First-principles data

| Crystal | Space group | Case | Theory | Remark | Result |
|---|---|---|---|---|---|
| Cs₂Sr₂PBi | P4mm | +3% biaxial strain in the (100) plane, other dimensions held | GGA-PBEsol | doubtful | orientationally averaged electronic relative permittivity εr,∞ 6.698; n_avg (long-wavelength limit, mean over directions) 2.588 |
| Ca₂OsO₆ | P3̄ | - | LDA | - | CBM effective mass 1.10 m_e |
| Cd3Mg3S5Te | P3m1 | - | MACE-MPA-0 (machine-learned potential) | - | min. optical phonon freq. at Γ (imag. as negative) 22.43 cm⁻¹ |
| MnGa₂Al₆ | P6̄2m | - | HSE | - | computed electronic band gap 0.0 eV |
| Au₂AsPO₈ | C2 | - | r²SCAN | without LO-TO splitting | top zone-centre optical mode 1034 cm⁻¹ |
| Rb₄AuBr₃ | Cmmm | - | PET-OMAD-S (machine-learned potential) | - | GH 6.77 GPa; Young's modulus (Voigt–Reuss–Hill average) 17.26 GPa; Hill-averaged Poisson ratio 0.275; polycrystalline longitudinal elastic wave velocity vl 2.332 km/s; speed of sound (shear waves, polycrystal) 1.300 km/s; elastic-constant Debye temperature TD 125.7 K |
| AgHTe | P2₁/m | on the lattice of NaHTe | HSE | - | computed lowest direct bandgap 1.555 eV |
| In5N2PSb2 | Imm2 | - | GGA-PBEsol | - | heat of formation 0.1 eV atom⁻¹ |
| Y₂PtGa₃ | Cm | - | HSE | - | N(E) within ~0.2 eV of EF 0.335 states/eV per atom |
| TaPdCu₄ | F4̄3m | - | EAM (force field) | - | polycrystalline longitudinal elastic wave velocity vl 4.416 km/s; speed of sound (shear waves, polycrystal) 2.261 km/s; elastic-constant Debye temperature TD 319.5 K |
| Ca₃InO | Pm3̄m | - | HSE12s | - | computed electronic band gap 0.0 eV |
| PtAu₂ | P3̄m1 | - | GGA-PBEsol | - | N(E) within ~0.2 eV of EF 0.403 states/eV per atom; average vF 8.185 10⁵ m/s; isotropically averaged Drude plasma energy 6.920 eV; ħω_p,ab 7.069 eV; ħω_p,c 6.611 eV; directionally averaged resistivity–mean free path product 8.977 10⁻¹⁶ Ω m² |
| VNbW2C2 | Pm | on the lattice of TaNbW2C2 | r²SCAN | - | room-temperature resistivity 17 μΩ-cm |
| 2H-SnS2 | P-3m1 | +1.6% uniaxial strain along [11-20] | HSE06+D3(BJ) | - | cell volume per atom 22 Å³ per atom |
| CaIrMnSi₂ | I4̄m2 | - | PBEsol+DMFT | - | largest long-lived d-shell local moment in the paramagnetic state 2.479 Bohr magnetons; largest instantaneous d-shell moment m_inst 2.896 Bohr magnetons |
| ScHf₂N₂ | Immm | - | r²SCAN | - | ρ 10.17 g/cm³; ⟨dNN⟩ 2.224 angstrom; lattice parameter a 3.248 angstrom; length of lattice vector b 4.446 angstrom; lattice constant c 9.723 angstrom; average nearest-neighbor distance at the 4-coordinate Hf site 2.216 angstrom |